formula, case, functional, remark, ¹⁷⁷Hf Fermi contact hyperfine interaction [MHz], ¹⁷⁷Hf anisotropic hyperfine parameter b (A∥ = a + 2b) [MHz]
m-HfO₂, "Ni atom occupying a Hf lattice site (NiHf), charge +2, spin 1, about C1 symmetry, nucleus: Hf with 7 O at 2.02 to 2.33 Å, 2.33 Å from the atom with the most spin", r²SCAN on HSE06 geometries, "hardly checked against measurements for such a metal; a lower, rearranged state exists; the isotropic part lacks core polarization", -13.7, 0.50